With r²SCAN, we obtain for the Mn_Zn defect in rhombohedral ZnInGaO4 (R3m, no. 160) (ordered approximant, q = +1 defect with 4 unpaired e⁻) a shortest Mn–O interatomic distance of 1.89 Å, a radial force constant of the shortest Mn–O pair of 8.6 eV/Å², a d(Mn–O) for the 2nd–4th nearest O atoms of 1.98 Å, a Mn–O stretching force constant for the 2nd to 4th nearest O atoms of 4.5 eV/Å², a Mn–O distance (5th nearest O atom) of 2.05 Å and a bond-stretching force constant k between Mn and its 5th closest O atom of 2.5 eV/Å².